Task: estimate the r²SCAN result for Li2SiS3 (Pna21).
Answer: calculated band gap 3.86 eV